Relaxed structures from a DFT study of one Ca atom on free-standing monolayer 1H-WSe2 with a vacancy of one W and three of its Se neighbours (cut from the upper face)

They can include metastable forms and reference structures, such as a clean host or a free molecule. Learned potentials proposed many of the starting structures, and made any amorphous part.

A slab (CaSe51W26), relaxed in r2SCAN+rVV10:
78
Lattice="14.8463 8.5715 0 -14.8463 8.5715 0 0 0 17" pbc="T T F"
Se 0.058 1.929 6.414
Se -1.679 4.851 6.508
Se 1.692 4.868 6.506
Se 4.939 4.715 6.641
Se 9.885 7.594 6.576
Se 0.004 7.697 6.605
Se 11.593 10.426 6.551
Se -3.273 13.301 6.617
Se -4.955 4.711 6.688
Se -9.956 7.545 6.699
Se -6.627 7.578 6.709
Se -3.329 7.624 6.654
Se 6.6 7.612 6.667
Se 3.329 7.651 6.655
Se -11.607 10.285 6.656
Se -8.293 10.429 6.676
Se -4.973 10.45 6.667
Se -1.649 10.502 6.663
Se 1.667 10.514 6.677
Se 4.971 10.498 6.707
Se 8.284 10.47 6.705
Se -6.615 13.298 6.653
Se 6.592 13.315 6.745
Se 0.076 13.382 6.657
Se 3.294 13.396 6.728
Se -1.265 16.309 7.101
W -1.511 2.917 8.037
W 1.519 2.959 8.056
W 0.008 5.737 8.201
W 11.578 8.448 8.168
W 4.881 2.818 8.306
W -3.276 5.693 8.298
W 3.291 5.708 8.285
W 6.58 5.691 8.314
W 8.284 8.532 8.327
W -4.96 8.555 8.344
W -1.658 8.577 8.301
W 1.657 8.585 8.311
W 4.966 8.57 8.346
W -6.626 11.396 8.328
W -3.321 11.422 8.328
W 10.013 11.36 8.319
W -0.002 11.452 8.337
W -1.658 14.241 8.263
W -4.929 14.277 8.284
W -6.578 5.675 8.383
W -11.585 8.402 8.41
W -8.292 8.537 8.36
W 3.306 11.443 8.365
W 6.632 11.404 8.388
W 1.621 14.309 8.396
W 4.943 14.282 8.417
Se 1.213 16.431 9.584
Se -2.914 1.734 9.854
Se 3.052 1.898 9.879
Se -1.552 4.689 9.873
Se 1.57 4.727 9.885
Se -0.004 7.598 9.933
Se 9.998 7.59 9.947
Se -4.867 4.691 9.995
Se 4.913 4.728 9.965
Se -6.601 7.604 10.022
Se -3.282 7.59 9.979
Se 3.291 7.597 9.977
Se 6.623 7.59 9.993
Se 8.35 10.428 10.002
Se -8.312 10.473 9.989
Se -4.967 10.469 10
Se -1.66 10.471 9.982
Se 1.634 10.473 9.998
Se 4.958 10.46 10.033
Se -6.591 13.327 9.96
Se -3.301 13.361 9.973
Se -0.069 13.385 10.024
Se -9.931 7.63 10.077
Se 3.231 13.343 10.05
Se 6.624 13.303 10.062
Ca 0.065 1.847 10.586

A slab (CaSe51W26), relaxed in r2SCAN+rVV10:
78
Lattice="14.8463 8.5715 0 -14.8463 8.5715 0 0 0 17" pbc="T T F"
Ca 0.992 16.321 6.538
Se 13.061 7.55 6.668
Se -1.669 4.806 6.937
Se 9.8 7.62 6.877
Se 11.536 10.471 6.915
Se -3.352 13.264 6.874
Se 4.913 4.727 7.018
Se 8.185 4.726 6.957
Se 1.672 4.758 6.97
Se -3.296 7.639 7.028
Se 0.013 7.646 7.018
Se 3.303 7.637 7.028
Se 6.572 7.628 7.01
Se -11.587 10.336 6.993
Se -8.271 10.438 7.028
Se -4.955 10.452 7.011
Se -1.606 10.52 7.003
Se 1.684 10.522 7.029
Se 8.263 10.505 7.041
Se 0.113 13.501 7.014
Se -8.227 4.767 7.109
Se -4.939 4.761 7.058
Se -9.905 7.557 7.071
Se -6.593 7.598 7.065
Se 4.973 10.499 7.068
Se 3.363 13.383 7.071
Se 0.007 1.647 7.41
W 11.533 8.451 8.442
W -1.815 14.389 8.442
W -1.64 2.925 8.546
W 1.682 2.897 8.616
W -0.001 5.691 8.647
W 9.882 5.709 8.555
W -3.292 11.462 8.64
W -4.879 2.824 8.677
W -6.56 5.709 8.749
W -3.262 5.724 8.693
W 3.277 5.717 8.684
W 6.581 5.704 8.653
W -11.533 8.515 8.749
W -8.246 8.555 8.72
W -4.937 8.578 8.706
W -1.641 8.609 8.673
W 1.661 8.604 8.688
W 4.954 8.571 8.703
W 8.263 8.56 8.655
W -9.94 11.385 8.679
W -6.609 11.423 8.662
W 6.633 11.42 8.744
W 0.029 11.507 8.661
W 3.317 11.452 8.726
W -9.884 5.715 8.782
W 1.814 14.358 8.805
Se 1.239 16.413 9.898
Se 10.001 7.582 10.238
Se 11.774 10.265 10.206
Se -3.294 13.453 10.242
Se -0.141 13.543 10.226
Se -1.605 4.703 10.323
Se 1.608 4.735 10.335
Se 4.938 4.742 10.327
Se 8.267 4.781 10.285
Se 0.001 7.615 10.319
Se 6.628 7.599 10.336
Se -8.26 10.494 10.345
Se -4.929 10.521 10.333
Se -1.625 10.546 10.316
Se 3.196 1.902 10.367
Se -8.198 4.746 10.425
Se -4.872 4.717 10.372
Se -6.571 7.633 10.396
Se -3.265 7.636 10.357
Se 3.291 7.619 10.358
Se -9.905 7.653 10.429
Se 8.332 10.437 10.36
Se 1.621 10.523 10.356
Se 4.966 10.459 10.39
Se 3.308 13.319 10.462

A slab (CaSe51W26), relaxed in r2SCAN+rVV10:
78
Lattice="14.8463 8.5715 0 -14.8463 8.5715 0 0 0 17" pbc="T T F"
Ca -1.57 0.906 5.887
Se 1.7 4.82 7.629
Se -1.652 4.856 7.576
Se 9.815 7.574 7.576
Se -3.323 13.26 7.629
Se -3.305 1.908 7.654
Se 4.938 4.735 7.722
Se -4.962 4.758 7.742
Se -3.313 7.631 7.729
Se 3.319 7.649 7.73
Se 6.581 7.625 7.729
Se 0.018 7.684 7.697
Se -11.555 10.389 7.721
Se -8.268 10.436 7.738
Se -4.965 10.444 7.73
Se -1.632 10.499 7.721
Se 1.674 10.513 7.738
Se 8.245 10.489 7.742
Se -6.646 13.284 7.697
Se 0.072 13.383 7.721
Se 0.125 1.776 7.752
Se -8.261 4.769 7.802
Se -9.948 7.587 7.757
Se -6.617 7.595 7.765
Se 4.961 10.504 7.765
Se 3.303 13.393 7.757
Se -1.474 16.147 7.754
W -1.48 2.993 9.17
W 11.516 8.356 9.171
W 1.615 2.959 9.257
W 0.012 5.728 9.3
W -4.954 14.269 9.301
W -1.754 14.264 9.258
W -4.901 2.829 9.367
W -6.579 5.702 9.439
W -3.263 5.693 9.365
W 3.29 5.722 9.375
W 6.585 5.704 9.375
W -11.58 8.518 9.438
W -8.271 8.551 9.421
W -4.956 8.559 9.411
W -1.647 8.588 9.375
W 1.665 8.6 9.39
W 4.956 8.584 9.411
W 8.285 8.55 9.365
W -9.919 11.404 9.387
W -6.615 11.401 9.39
W -3.311 11.432 9.375
W 6.619 11.417 9.439
W 0.01 11.459 9.387
W 3.306 11.459 9.421
W 1.68 14.34 9.438
W -9.928 5.732 9.457
Se -13.721 7.922 10.388
Se -2.969 1.714 10.807
Se 3.139 1.934 11.005
Se -1.56 4.696 10.989
Se 4.934 4.748 11.044
Se 1.591 4.752 11.009
Se -3.275 7.594 11.045
Se 0.004 7.607 11.014
Se 6.633 7.61 11.045
Se 10 7.574 10.99
Se -1.645 10.496 11.044
Se -6.586 13.335 11.014
Se -3.32 13.389 11.009
Se -0.105 13.457 11.005
Se -4.875 4.703 11.057
Se -8.24 4.757 11.106
Se -6.598 7.612 11.094
Se 3.296 7.615 11.06
Se -9.958 7.662 11.113
Se 8.336 10.441 11.057
Se -8.276 10.475 11.068
Se -4.947 10.48 11.06
Se 1.637 10.501 11.068
Se 4.955 10.478 11.094
Se 3.233 13.364 11.113

A slab (CaSe51W26), relaxed in r2SCAN+rVV10:
78
Lattice="14.8463 8.5715 0 -14.8463 8.5715 0 0 0 17" pbc="T T F"
Se -3.289 1.898 6.663
Se -1.664 4.815 6.667
Se 1.667 4.787 6.705
Se 9.843 7.604 6.666
Se -3.312 13.306 6.705
Se -4.955 4.748 6.789
Se 4.905 4.722 6.773
Se 8.2 4.735 6.754
Se -8.256 4.767 6.85
Se -6.622 7.604 6.808
Se -3.312 7.646 6.763
Se 3.291 7.64 6.776
Se 6.569 7.616 6.763
Se -0.001 7.673 6.754
Se -8.306 10.449 6.797
Se -4.971 10.472 6.775
Se -1.637 10.534 6.773
Se 1.644 10.539 6.797
Se 4.95 10.504 6.808
Se 8.256 10.488 6.789
Se 0.052 1.728 6.935
Se -9.963 7.56 6.851
Se -11.62 10.294 6.862
Se 3.317 13.42 6.851
Se 0.122 13.487 6.861
Se -1.473 16.233 6.933
W -1.615 2.931 8.282
W 11.499 8.504 8.282
W -4.881 2.818 8.42
W 1.553 2.945 8.351
W -3.278 5.72 8.415
W -0.006 5.719 8.378
W 3.269 5.715 8.435
W 6.561 5.704 8.422
W 9.89 5.717 8.378
W 8.253 8.55 8.415
W -4.953 8.576 8.447
W -1.66 8.609 8.422
W 1.646 8.606 8.437
W 4.942 8.573 8.447
W -6.63 11.415 8.437
W -3.315 11.454 8.434
W -1.774 14.325 8.351
W 4.888 2.838 8.457
W -6.576 5.702 8.481
W -8.268 8.555 8.482
W 6.62 11.415 8.481
W -0.014 11.491 8.457
W 3.304 11.454 8.482
W -9.888 5.709 8.553
W -11.521 8.418 8.61
W 1.795 14.34 8.61
Ca 14.363 8.847 9.535
Se -3.084 1.78 10.022
Se -1.605 4.727 10.046
Se 9.949 7.597 10.046
Se 3.131 1.911 10.097
Se -4.885 4.72 10.1
Se 1.577 4.762 10.085
Se 4.913 4.756 10.103
Se 8.239 4.773 10.066
Se -6.575 7.621 10.132
Se -3.285 7.62 10.093
Se -0.015 7.621 10.066
Se 3.278 7.622 10.103
Se 6.605 7.606 10.093
Se 8.316 10.441 10.1
Se -8.29 10.49 10.117
Se -4.961 10.493 10.102
Se -1.662 10.51 10.102
Se 1.616 10.506 10.116
Se 4.958 10.455 10.132
Se -3.335 13.396 10.084
Se -0.089 13.476 10.097
Se -8.193 4.73 10.172
Se -9.832 7.624 10.231
Se 3.328 13.274 10.231
Se -13.097 7.562 10.337

A slab (CaSe51W26), relaxed in r2SCAN+rVV10:
78
Lattice="14.8463 8.5715 0 -14.8463 8.5715 0 0 0 17" pbc="T T F"
Se -3.267 1.892 6.817
Se -0.004 1.868 6.8
Se 3.242 1.872 6.805
Se -1.666 4.865 6.774
Se 1.657 4.888 6.751
Se -9.785 7.565 6.751
Se 9.823 7.586 6.79
Se 13.266 7.66 6.834
Se -3.365 13.287 6.79
Se 3.379 13.269 6.774
Se 0.004 13.369 6.817
Se 1.615 16.206 6.8
Se -4.918 4.732 6.917
Se 4.914 4.724 6.913
Se 8.184 4.726 6.912
Se -6.568 7.605 6.924
Se 6.576 7.598 6.927
Se -3.301 7.657 6.924
Se -0.004 7.709 6.902
Se 3.301 7.654 6.924
Se -8.298 10.467 6.913
Se -4.979 10.469 6.927
Se -1.644 10.524 6.92
Se 1.639 10.52 6.917
Se 4.98 10.457 6.924
Se 8.292 10.459 6.92
Se 6.673 13.286 6.902
W 1.501 3.014 8.332
W -11.487 8.365 8.332
W -1.544 2.984 8.37
W 11.52 8.43 8.38
W -1.787 14.334 8.38
W 1.811 14.315 8.37
W 4.838 2.794 8.536
W -9.882 5.705 8.492
W -0.002 5.734 8.492
W 9.893 5.712 8.508
W -4.86 2.807 8.553
W -6.556 5.694 8.582
W -3.264 5.716 8.558
W 3.255 5.706 8.552
W 6.552 5.689 8.585
W -8.278 8.539 8.552
W 8.272 8.539 8.564
W -4.95 8.577 8.6
W -1.655 8.624 8.584
W 1.652 8.62 8.582
W 4.952 8.569 8.6
W -6.645 11.402 8.585
W 6.64 11.399 8.584
W -3.316 11.468 8.564
W 0 11.532 8.553
W 3.317 11.46 8.558
Ca 0.019 0.011 9.165
Se 2.874 1.66 10.024
Se -2.958 1.724 10.079
Se 0.013 13.721 10.079
Se -4.882 4.709 10.23
Se -1.577 4.722 10.179
Se 1.57 4.713 10.175
Se 4.866 4.69 10.221
Se -8.245 4.759 10.212
Se 8.243 4.76 10.217
Se -9.98 7.576 10.175
Se -6.617 7.609 10.242
Se -3.283 7.619 10.247
Se -0.002 7.625 10.212
Se 3.28 7.609 10.242
Se 6.611 7.599 10.249
Se 9.984 7.588 10.185
Se -8.353 10.442 10.221
Se 8.331 10.444 10.234
Se -4.961 10.498 10.249
Se 4.956 10.492 10.247
Se -1.636 10.566 10.234
Se 1.636 10.562 10.23
Se -3.284 13.425 10.185
Se 3.3 13.417 10.179
